- clausthalite (PbSe): r2SCAN electron effective mass 0.15 m₀; vs experimental value: electron mass = 0.07 m_e (300 K)
- BaAl₂SnO₆ (space group #155): PBEsol (remark: doubtful: the gap is so narrow that the bands may be inverted) electron effective mass 0.18 m₀
- Ba2ZrTiO6 (space group P4/mmm), +1% biaxial strain in the (100) plane: PBE electron effective mass 0.64 m₀
- ordered W₀.₅Mo₀.₅S₁.₅Se₀.₅ (space group #156), under biaxial strain of +1.2% in the (0001) plane: LAK electron effective mass 0.41 m₀
- insoluble anhydrite (CaSO₄), under biaxial strain of +1% in the (100) plane: revPBE electron effective mass 0.54 m₀
- NaCuMgTe2 (space group P-4m2): PBE+D3(BJ)+SOC electron effective mass 0.12 m₀
- Zn5SSe4 (space group R3m): WC electron effective mass 0.11 m₀
- ordered K₀.₅Na₀.₅BiO₃ (space group #146): PBE electron effective mass 0.42 m₀
- InGaO₃ (space group #155), under biaxial strain of -1.5% in the (0001) plane: PBE electron effective mass 0.17 m₀
- ordered Sn₀.₅Ge₀.₅S (space group #99): LDA (remark: doubtful: the gap is so narrow that the bands may be inverted) electron effective mass 0.25 m₀
- ScPb₂SbO₆ (space group #225): r2SCAN+rVV10 electron effective mass 0.31 m₀
- ordered In₀.₂₅Ga₀.₇₅Se₀.₇₅S₀.₂₅ (space group #156), under biaxial strain of +2% in the (0001) plane: LDA (remark: doubtful: the gap is so narrow that the bands may be inverted) electron effective mass 0.10 m₀
- InAl2P2As (space group P3m1), +3.38% shear strain between [1-100] and [11-20]: PBE electron effective mass 0.37 m₀
- SnPtS₄ (space group #164): r2SCAN+rVV10 electron effective mass 0.45 m₀
- ordered Sn₀.₂₅Ge₀.₇₅Se₀.₇₅Te₀.₂₅ (space group #6), [100], [010] shear strain component = +1.8%: rev-vdW-DF2 (remark: doubtful: the gap is so narrow that the bands may be inverted) electron effective mass 0.26 m₀
- TiSiC₂ (space group #186): PBEsol electron effective mass 0.35 m₀
- 14H-SiC, [1-100] axis strained uniaxially by -1.6%: GFN1-xTB (tight binding) electron effective mass 0.61 m₀; vs experimental value: unstrained SiC (α, wurtzite, P63mc): electron mass = 0.6 m_e
- SrH₂ (space group #62), lattice parameters set to BaH₂ values: GLLB-SC electron effective mass 0.68 m₀
- Rb₃Au₃Sb₂ (space group #166), [0001] axis strained uniaxially by -0.75%: PBEsol+D3(BJ) electron effective mass 0.15 m₀
- SnSi4C5 (space group R3m), +0.5% biaxial strain in the (0001) plane: PBE electron effective mass 0.39 m₀
- Al₄Br₇ (space group #166): r2SCAN electron effective mass 0.50 m₀
- α-Bi₂O₃, under biaxial strain of -3% in the (010) plane: r2SCAN electron effective mass 0.53 m₀
- HfWO5 (space group Pmn21), +1% biaxial strain in the (010) plane: PBE electron effective mass 0.73 m₀
- ordered MoS₀.₅Se₁.₅ (space group #156): PBE+D3(BJ) electron effective mass 0.54 m₀